According to DFT-PBE, Ruddlesden–Popper V2Sr3O7 (space group No. 139) has a density of 5.201 g/cm³, a mean distance to the nearest neighbour of 2.104 Å, a lattice constant a of 3.874 Å, a lattice constant c of 20.29 Å and a mean distance from the V site to its 6 nearest neighbours of 1.941 Å. Experiment gives V2Sr3O7 (I4/mmm) a = 3.839, c = 20.25 Å (tetragonal, polycrystal, powder X-ray diffraction).

According to vdW-DF-cx, IrCo3 (space group No. 123) has a density of states within about 0.2 eV of the Fermi level of 1.394 states/eV per atom, a mean Fermi velocity of 2.940 10⁵ m/s, a spin polarisation near the Fermi level of -15.18 % and a largest spin moment on one atom of 1.586 μB.

According to HSEsol, PbTi2SnO6 (space group P4mm) (+1.5% biaxial strain in the (110) plane, other dimensions held) has a theoretical band gap of 2.0 eV.

According to DFT-PBE, TaP (space group No. 187) has a volume of 16 Å³/atom.

According to DFT-PBE, Ga3Al3As4P2 (space group No. 8) has a mean distance from the P site to its 4 nearest neighbours of 2.400 Å.

According to rev-vdW-DF2, B2NSb (space group No. 187) has a lowest optical phonon at the zone centre (negative if imaginary) of -326.3 cm⁻¹.

At the MACE-MPA-0 (machine-learned potential) level, ordered Rb3Ga0.5Al0.5O3 (space group No. 8) shows a bulk modulus of 32 GPa.

According to DFT-PBEsol, Pd4PtRuSi6 (space group No. 121) has an energy of formation of -0.2 eV/atom.

At the DFT-HSE06 level, MoCrCN (space group No. 156) (biaxial ε_∥ = -2%, (0001) plane) shows a theoretical band gap of 0.0 eV.

According to rev-vdW-DF2, BSb (space group No. 129) (remark: doubtful) has a density of states within about 0.2 eV of the Fermi level of 0.339 states/eV per atom and a mean Fermi velocity of 9.164 10⁵ m/s.

According to PET-OMat-S (machine-learned potential), Zn2PbN2 (space group No. 10) has a shear modulus (Hill average) of 41.82 GPa, a Young's modulus (Hill average) of 101.0 GPa, a Poisson's ratio (Hill average) of 0.208, a longitudinal speed of sound in a polycrystal of 3.798 km/s, a transverse speed of sound in a polycrystal of 2.306 km/s and an elastic Debye temperature of 304.6 K.

According to rVV10, Zr2CH (space group No. 166) has an energy of formation of -0.7 eV/atom.